Computed values

1. cubic Ir6Ti2B in Fm-3m, no. 225: DFT-PBE cell volume per atom 13.9 Å³/atom
2. tetragonal CrNaAs in P4/nmm, no. 129: DFT-PBE magnetic moment 0.00 μB per atom
3. monoclinic FeMnNaO4 in Pc, no. 7: r²SCANh Eg (r2SCANh) 2.48 eV
4. NiSO4 in Cmcm: DFT-PBE compression modulus 79 GPa
5. orthorhombic GaCuPr in Imm2, no. 44: DFT-r2SCAN Pr d-projected N(EF) 0.98 per eV per Pr atom
6. rhombohedral Bi3Au2Pd in R3m, no. 160: DFT-r2SCAN E_form -0.05 eV per atom
7. orthorhombic MnRb2Cl5 in Cmcm, no. 63: PBEsol+DMFT at 600 K, paramagnetic largest equal-time local moment ⟨m_z²⟩^(1/2) from dynamical mean-field theory (DMFT) 4.13 μ_B, max. long-lived local moment mz (DMFT, PM phase) 4.0 μ_B, paramagnetic DFT+DMFT gap 1.4 eV
8. monoclinic ZrNa2S3 in C2/m, no. 12: DFT-HSE06 calculated smallest direct band-gap energy Eg,dir 2.82 eV